Calculated properties

| Formula | Symmetry | System | Method | Remark | Result |
|---|---|---|---|---|---|
| OsAl | Pm-3m, no. 221 | Zn diffusion via vacancies, substitutional on the Al site, paired with an Al vacancy, chemical potentials limited by the elemental phases or spontaneous vacancy formation, competing compounds neglected | DFT (r2SCAN) | this method missed its lab check; an upper bound; diffusion in real samples may be far faster | activation energy of diffusion with equilibrium vacancies, Os-rich 6.03 eV; activation energy of diffusion with equilibrium vacancies, Al-rich 6.92 eV |
| the reaction HfH(NH)Cl* → Hf(NH)Cl* + H* on Hf/N-terminated HfN(100) | - | - | RPBE//rev-vdW-DF2 | - | Ea from the adsorbed reactant 0.90 eV |
| bare Cu2O (111) substrate | - | C atom (bonded to H and 2 C; one of 3 alike) of intact adsorbed pyridine, adsorbate coverage of 0.81 per nm² | HSE06 ΔSCF on r2SCAN+rVV10 geometries | not checked against measurements; another termination may be more stable; the surface is metastable, as it has a lower form; includes a rearrangement of the slab; less sure, as electrons probably drifted into a level that the hole pulls down | shift in C 1s binding energy relative to C with H and 2 C neighbours in gas-phase pyridine, averaged over 3 such atoms 0.13 eV |
| amorphous Ga-Zn-O with Ga:Zn = 1:1 | - | Ga atom (bonded to 4 O at 1.81 to 1.89 Å) (the higher in coupling of 2 such), no defects, quench #6 | LAK on r2SCAN geometries | such values missed their lab check; a learned potential made the glass | ⁷¹Ga quadrupole coupling constant (C_Q) -16.0 MHz |
| rhombohedral LaAlO3 | R-3c | N on O's site next to interstitial H, charge 0, C1 symmetry, local vibrational mode: the 2nd highest of 2, a bend or wag of H across its bond to N | DFT (r2SCAN) | - | proportion of the vibrational mode's kinetic energy localised on the hydrogen of the defect 0.98; vibration angle of the defect's H atom with respect to the c-axis 56 deg |
| amorphous In-Ga-Zn oxide (In:Ga:Zn = 2:3:1) | - | O atom (neighbours Zn at 1.98 Å (which has 4 O), In at 2.11 Å (5 O), In at 2.11 Å (6 O)), defect-free, quenched sample 8, 1 eV broadening, energy scale calibrated to ZnO's measured peak | r2SCAN with half a core hole | not checked against measurements; a learned potential made the glass | O K-edge absorption intensity at the top of peak 1 of 5 (as a cross section) 1.00 Mb; maximum cross-section σ_max of O K-edge absorption peak 2 of 5 0.88 Mb; absolute height of the 3rd of 5 oxygen K-edge absorption peaks 0.90 Mb; photoabsorption cross-section σ at O K-edge peak 4 of 5 0.74 Mb; photoabsorption cross-section σ at O K-edge peak 5 of 5 0.43 Mb |
| titanium monocarbide | Fm-3m, no. 225 | substitutional Ca impurity at the Ti site | DFT (r2SCAN) | not checked against measurements | dissolution energy of Ca with elemental bulk Ca and Ti as reference states 5.69 eV |
| ScAl | Pm-3m | La migration by the vacancy mechanism, on Sc's site, paired with a vacancy of Sc | RPBE on r2SCAN geometries | not checked against measurements; may not be converged with the cell's size | vacancy–solute binding energy, positive for attraction 0.22 eV |
| perovskite BaZrO3:Y,Nb (1 Y_Zr + 1 Nb_Zr per 8 f.u.) | - | lowest in energy of the arrangements tried, relaxed to σij = 0, P4/m space group | r2SCAN+rVV10 | not checked against measurements | average length of the bonds to barium 2.944 angstrom; shortest Ba bond length 2.767 angstrom; effective co-ordination number of barium 11.4; maximum displacement of barium atoms from their ideal sites 0.01 angstrom; average length of the bonds to zirconium 2.102 angstrom; shortest Zr bond length 2.042 angstrom |
| diamond-cubic germanium | - | C interstitial, at the measured lattice, charge +1, spin 1/2, about C2v symmetry, nucleus: Ge with 4 Ge at 2.43 to 2.45 Å, 7.04 Å from the atom with the most spin, mean of 4 alike | hybrid DFT (HSE06) | the isotropic part lacks core polarization | a_iso(⁷³Ge) -1.20 MHz; uniaxial part (A∥ − A_iso)/2 of the Ge-73 hyperfine tensor -0.16 MHz |
| gaseous Ge(hmds)2 | - | name: bis(bis(trimethylsilyl)amido)germanium | binary-encounter-Bethe (BEB) theory on G0W0 levels//ωB97X-D3(BJ) | this method missed its lab check | maximum of the total ionization cross section σ_ion(E) for electron collisions 61.3 Å² |
| α-gallium(III) nitride | - | complex formed by a substitutional S impurity at the N site and a substitutional Li impurity at the Ga site, ground-state configuration in each charge state | hybrid DFT (HSE06) | not checked against measurements | algebraically smallest eigenvalue of Pij, the elastic dipole tensor, in the -1 charge state with EF at the valence-band edge (positive if the crystal expands) 11.9 eV; middle principal elastic dipole moment at charge -1, Fermi level at VBM (sign convention: positive expands the crystal) 12.9 eV; highest principal component of the elastic dipole tensor, P_max (charge state -1, Fermi level at the valence band maximum, positive for expansion of the host) 15.4 eV |
| O2 adsorbed on Rh(211) precovered with 1.7 hfac per nm² | - | 1.78 nm² cell, hfac: hexafluoroacetylacetonate | rev-vdW-DF2 | the layer has a lower arrangement that the search missed; the search may have missed a lower arrangement of the layer | shortest adsorbate-to-substrate O–Rh bond distance 1.92 angstrom; internal O-O bond length of the adsorbate 1.37 angstrom |
| wurtzite aluminium nitride | - | complex formed by the Al vacancy and a substitutional Zn impurity at the Al site, total spin moment of 3 μB in the +1 charge state and 2 μB in the 0 charge state | HSE06 + one-dimensional multiphonon theory | the same atoms are lower as another defect; the spin is unsure; may be a broken-symmetry spin state; near or past the s-wave limit, so it only shows fast capture; such values missed their lab check badly, and real capture can be far faster | direct multiphonon-emission cross section for valence-band hole capture at 300 K, q = 0 5.4e-14 cm²; direct multiphonon-emission cross section for valence-band hole capture at 150 K, q = 0 8.2e-14 cm²; direct multiphonon-emission cross section for valence-band hole capture at 450 K, q = 0 4e-14 cm²; hole trapping coefficient at 300 K via direct multiphonon emission, trap charge state 0 prior to capture 5e-07 cm³/s; activation energy of the hole capture cross section near 300 K for charge state 0 -0.02 eV |
| reaction Co(acac)2* → Co(acac)* + acac* on Co/Si-terminated CoSi(100) precovered with 3.8 I per nm² | - | 1.56 nm² cell, acac: acetylacetonate | RPBE//rev-vdW-DF2 | the surface itself rearranges; the search may have missed a lower arrangement of the layer; a lower path may have been missed; only an estimate, as no saddle converged | apparent activation energy relative to the gas-phase reactant 1.40 eV |
| β-Si3N4(0001) (F: 6.0 nm⁻², NH: 6.0 nm⁻²) | - | etch step (*N)SiF3 + HF(g) + HF(g) → *NH + HF(g) + SiF4(g) (HF breaking the last Si-N back bond, with a second HF as the proton's relay; once the site has reacted with 2 HF), supercell cross-section 1.50 nm² | r2SCAN+rVV10 | not checked against measurements | pre-reaction coadsorption energy of the two molecules (negative values indicate binding) -0.93 eV; reaction energy ΔEr (free reactants → free products) -0.77 eV; reaction energy before product desorption (relative to isolated reactants) -1.46 eV; product desorption energy (total for both gas molecules) 0.69 eV |
| W substituting for Cu at the (211) twin boundary in θ-CuAl2 | - | optimal segregation site, A = 0.74 nm² per solute atom | DFT (r2SCAN) | - | distance between the tungsten solute and its closest copper neighbor 2.49 angstrom; distance between the tungsten solute and its closest aluminum neighbor 2.53 angstrom; tungsten solute atomic volume from Voronoi analysis 13.5 Å³ |
| hafnium dioxide | Pca21, no. 29 | substitutional La impurity at the Hf site, charge +1, spin 1, about C1 symmetry, nucleus: Hf with 7 O at 2.02 to 2.30 Å, 5.13 Å from the atom with the most spin, mean of 2 alike | DD-PBE0 on HSE06 geometries | a lower, rearranged state exists; the defect's images may have set the spin's place; the electron may be partly the host's own | local spin population from Voronoi analysis -0.011 electrons |
| amorphous Ga-Zn-O with Ga:Zn = 1:2 | - | Zn atom (bonded to 4 O at 1.92 to 2.22 Å), no defects, quench #6 | LAK on r2SCAN geometries | such values missed their lab check; a learned potential made the glass | ⁶⁷Zn quadrupole coupling constant (C_Q) 26.5 MHz |
| amorphous In-Zn-O with In:Zn = 1:1 | - | O atom (bonded to 2 In and 2 Zn; 2.89 Å from the defect) at an O vacancy (charge +2; the missing O was bonded to 2 In and 2 Zn; nearest metals In at 2.4 Å, In at 2.7 Å, Zn at 2.7 Å, Zn at 2.7 Å and Zn at 2.7 Å) | DFT (r2SCAN) | such values missed their lab check; a learned potential made the glass; the sign means little, as η is near 1 | ¹⁷O NMR quadrupolar coupling parameter C_Q -2.09 MHz; ηQ 0.95 |
| reaction 2 Ni(iPr-amd)2(g) + SiCl4(g) + 8 H2(g) → Ni2Si(s) + 4 CH3CH(CH3)NCHCH3(g) + 4 CH3CHCH2(g) + 4 HCl(g) + 4 NH3(g) | - | iPr-amd: N,N'-diisopropylacetamidinate | optB88-vdW//rev-vdW-DF2 | this method missed its lab check, putting depositions too far uphill | reaction energy (electronic) 1.42 eV; Gibbs reaction energy at 200 °C, all gases at 1 bar each -3.56 eV; Gibbs reaction energy at 300 °C, all gases at 1 bar each -4.69 eV; Gibbs reaction energy at 400 °C, all gases at 1 bar each -5.79 eV |
| ZnInGaO4 | R3m | Mn on Ga's site, ordered model, neutral, 4 unpaired electrons | hybrid DFT (HSE06) | - | manganese–oxygen distance for the 2 closest oxygen neighbors 1.91 angstrom; force constant k of the Mn–O stretch (2 nearest O atoms) 7.4 eV/Å²; manganese–oxygen separation for the 3rd to 5th closest neighbouring oxygen atoms 1.97 angstrom; spring constant for stretching between manganese and the 3rd to 5th closest oxygen atoms 4.5 eV/Å² |
| transport of a substitutional Cr atom with an accompanying vacancy on the Al sublattice along the Σ3 (111)[1-10] symmetric tilt grain boundary of CsCl-prototype IrAl | - | - | RPBE | not checked against measurements | ΔEm ([1-10]) 1.21 eV; ΔEm ([11-2]) 1.21 eV; minimum migration barrier over directions, relative to the bulk value -2.02 eV; migration barrier in the easiest direction minus the bulk's, plus the segregation energy -0.67 eV |
| the aqueous oxidation of the Ga-Sb bond of Ga(OH)2(H2O)-SbH2 (a cluster model of GaSb) by Br2 | - | 3 further explicit waters, etchant at 1 mol/L, multistep oxidation | PBE0-D3(BJ)/SMD//B3LYP-D4 | this method missed its lab check; no saddle was found, so a constrained structure stands in for it; includes the metal's uptake of water; the metal may hold too few waters | ΔG of TS2 vs. separated reactants (Sb–Br formation, 25 °C) -176.1 kJ/mol |
| Si40C44H60 model of a-SiC:H at 42 at% H | - | reaction Si-C + HBr → Si-Br + H-C of one molecule with one Si-C bond, typical Si–C bond of 1.88 Å, with 4 C around the attacked Si and 2 H plus 2 Si on the leaving C, at angles of 107°, 108° and 111° to the bond, reactant complex | r2SCAN+rVV10 | the glass is a bond-switching model | net charge on the attacked Si by Bader partitioning 2.72 e; leaving C Bader charge -1.45 e; QTAIM charge of the molecule's Br atom -0.25 e; Bader effective charge of the H atom that undergoes transfer 0.20 e |
| uncoated TiN(100) substrate | - | ordered monolayer of the sulfonic acid C10H5F17O3S (R-SO3H → RSO3* + ½ H2, R = 1H,1H,2H,2H-perfluorodecyl), molecular coverage 3.74 nm⁻², 2 per periodic cell | rev-vdW-DF2 | not checked against measurements | energy change per molecule on reaction of the gas with the uncoated surface (negative if energy is released) -3.36 eV; area-normalised energy of reaction between the uncoated substrate and the vapour (negative when exothermic) -12.6 eV/nm²; bare-surface work function Φ0 3.18 eV |
| amorphous In-Zn oxide (In:Zn = 1:2) | - | Zn atom (bonded to 3 O; to 4 O without the defect; 1.63 Å from the defect) at an O vacancy (charge 0; the missing O was bonded to 4 Zn; nearest metals Zn at 1.4 Å, Zn at 1.6 Å, Zn at 1.7 Å, Zn at 2.3 Å and Zn at 3.1 Å) | LAK on r2SCAN geometries | such values missed their lab check; a learned potential made the glass | ⁶⁷Zn quadrupole coupling constant (C_Q) -15.3 MHz |
| an O vacancy near the interface of HfO2/SiO2 on Si0.75Ge0.25(001) strained to Si | - | 2.6 Å into the amorphous SiO2 from interface 1, the upper (001) face of Si0.75Ge0.25 against SiO2, total charge 0, reaction: among the atoms of Si-Si + HF, a step that breaks F-H and forms Hf-O, O-Hf, Si-H and Si-F | DFT (r2SCAN) | one path at one site in one model; the reactants have a lower arrangement; not checked against measurements | energy difference between final and initial states, E_f − Ei -3.76 eV |
| Si in place of Hf at the 180° domain wall on (010) in polar orthorhombic (Pca21) HfO2 | - | with the tetragonal pattern kept and the polar layers in register, at +1% biaxial strain across the polar axis, charge 0, defect at (0, 0, 0) of the non-polar parent's cell, one defect per 53 Å² of wall, wall moving with oxygen staying in its cation tetrahedron | PBEsol on r2SCAN+rVV10 geometries | not checked against measurements | energy barrier for moving the defect-free domain wall over the same wall area 0.288 eV |
| α-aluminium oxide | - | Ir interstitial, charge -2, spin 1/2, about C1 symmetry, nucleus: Al with 6 O at 1.84 to 1.99 Å, 4.37 Å from the atom with the most spin | r2SCAN on HSE06 geometries | a lower, rearranged state exists; the isotropic part lacks core polarization | ²⁷Al Fermi contact coupling A_iso 43.9 MHz; b(²⁷Al) = (A∥ − A_iso)/2 2.71 MHz |
| dissociation of adsorbed CoH(PF3)4 into adsorbed CoH(PF3)3 and PF3 on Si-terminated CoSi2(111) with 5.4 preadsorbed Cl atoms per nm² | - | cell cross-section 1.49 nm^2 | harmonic transition-state theory on optB88-vdW//rev-vdW-DF2 | the same calculation in rev-vdW-DF2 missed its lab check on clean surfaces' barriers; the barrier may be too high, as the path starts above the reactants' lowest state; only an estimate, as no saddle converged; may be too fast, as any rise to the separated fragments isn't counted | log10 of the forward rate constant in s⁻¹ at 200 °C -7.0; log10 of the forward rate constant in s⁻¹ at 300 °C -3.5; log10 of the forward rate constant in s⁻¹ at 400 °C -1.0; common logarithm of the reaction probability per surface collision from the gas phase at 300 °C, layer blocking not included -12.7 |
| an extra Mo atom in amorphous sp²-bonded BN | - | charge +2, Fermi level at mid-gap, mean over cells' lowest sites | PBEsol on r2SCAN geometries | not checked against measurements; the glass is a bond-switching model; the glass settled further in some cells; this method may prefer other sites | formation energy in the Mo-rich limit (bulk Mo reference) 3.15 eV; solution energy relative to a free molybdenum atom -3.97 eV |